According to DFT-r2SCAN, Li₂AgNbSi₄O₁₂ in P2₁ has a net magnetic moment of 0.00 μB/atom.
According to r2SCANh, TlZn₇Be₆PS₁₃ in R3 has a calculated band gap of 2.49 eV.
According to the study of a defect (r2SCAN, against HSE06's band edges), the H interstitial in half-Heusler LiMgAs has a defect's formation energy in mid-gap, under the growth that favours it of 1.92 eV.
At the DFT-PBEsol level, YFe₁₁Si (yttrium iron silicide) in Imm2 shows a largest atomic moment of 2.32 μB, a magnetisation of 1.52 T, a size of the spin polarisation at Fermi level of 2 % and a lead of parallel spins over the best other order of 14 meV per magnetic atom.
At the r2SCAN+rVV10 level, Cu₂ThI₆ (copper thorium iodide) in C2/m shows a volume of 37.5 Å³/atom.
At the the study of a defect (r2SCAN+rVV10, against HSE06's band edges) level, interstitial H in CdBe4Te5 in P21 shows a defect's formation energy in mid-gap, under the growth that favours it of 1.44 eV.
According to r2SCAN+rVV10, the (110) surface of Sr2Pd2In in C2/c has a surface energy of 0.88 J/m2.
At the DFT-r2SCAN level, ThPI in R3̄m shows a density of 6.02 g/cm³, an energy above competing phases of 71 meV/atom and a cohesive energy of 5.00 eV/atom.
At the DFT-r2SCAN level, Ba₆ZnSnO₂ (barium zinc tin oxide) in Amm2 shows a net magnetic moment of 0.00 μB/atom.
According to DFT-r2SCAN, the Ta-Pb compound Ta₂Pb in P4/nmm has a volume of 22.5 Å³/atom.
According to DFT-r2SCAN, the (211) surface plane of Si₂BP in I4̄2d (remark: may be polar) has a surface energy of 1.81 J/m2.
At the r2SCAN+U level, Ba₂GaV₂O₉ (barium gallium vanadium oxide) in P2₁/m shows a net magnetic moment of 0.00 μB/atom.
At the DFT-r2SCAN level, the (131) surface of NdNiSi2 in Cmcm (no spin) shows a surface energy of 1.40 J/m2.
At the r2SCANh level, ordered Hf₇.₅Ti₃.₅W₀.₅Mo₀.₅O₂₄ in Cmm2 (remark: the magnetic order is undecided) shows a largest atomic moment of 1.60 μB and a magnetisation of 0.03 T.
At the DFT-r2SCAN level, NaSc₂ZrO₂N₂ in R3̄m (without spin polarization) shows a shear modulus of 109 GPa and a Young's modulus of 264 GPa.
According to r2SCAN+rVV10, RuP₄O₁₁ in P1̄ has a calculated least direct gap of 2.01 eV.
According to r2SCANh, IrTa₇Nb₇ReO₄₀ in Cm has a volume of 17.7 Å³/atom.
According to r2SCAN+rVV10, Cs₉AsTe₃ in Pm3̄m has a bulk modulus of 13 GPa.
According to HSEsol, ordered Cs₁.₇₅Li₀.₂₅PtBr₂Cl₄ in Cm has a formation energy of -1.31 eV/atom.
At the DFT-r2SCAN level, the (100) surface plane of Cu₃Ti₃O₈ (copper titanium oxide) in P4₃32 shows a work function of 4.89 eV.
At the DFT-r2SCAN level, Gd₂VO₂Se₂ in C2/m shows a density of 7.21 g/cm³, an energy above competing phases of 39 meV/atom and a cohesive energy of 5.99 eV/atom.
At the DFT-r2SCAN level, Ti₂Si₂PSe in P2₁/m shows a calculated band gap of 0.00 eV.
According to DD-r2SCANH with spin-orbit coupling, Ca8Cd7As6Se6 in Pm has a calculated band gap of 0.98 eV.
At the r2SCAN+U+rVV10 level, CaMnSbO₇ in P3̄ shows a density of 3.76 g/cm³ and an energy above competing phases of 204 meV/atom.
According to DFT-r2SCAN, the (101̄0) surface plane of BiSiBO₅ in P3₁ has a surface energy of 0.84 J/m2.
At the DFT-r2SCAN level, the V-Ni-Cu-Ga compound V₄Ni₁₂Cu₃Ga in P2₁/m shows a formation energy of -0.18 eV/atom.
According to DFT-r2SCAN, the (11-21) surface of HfIrAs in P-62m has a surface energy of 0.92 J/m2.
According to DFT-r2SCAN, Zn₃W₃O₈ (zinc tungsten oxide) in P2₁3 has a density of 9.38 g/cm³, an energy above competing phases of 79 meV/atom and a cohesive energy of 5.41 eV/atom.
According to DFT-r2SCAN, ZrTaN₂ (zirconium tantalum nitride) in P6₃/mmc has a formation energy of -1.51 eV/atom.
At the DFT-r2SCAN level, the Mg-Ni-Pt compound MgNiPt₂ in I4/mmm shows a density of 13.79 g/cm³, an energy above competing phases of 46 meV/atom, a cohesive energy of 4.93 eV/atom and a states at Fermi level of 0.63 per eV per atom.
According to r2SCAN+rVV10, ordered Mg₀.₂₅Cd₀.₅Zn₀.₂₅Te in I4̄2m has a shear modulus of 15 GPa and a Young's modulus of 41 GPa.
At the DFT-r2SCAN level, the (0001) surface plane of RbAc₆P₅Te₂ in P6₃/mmc shows a surface energy of 0.41 J/m2.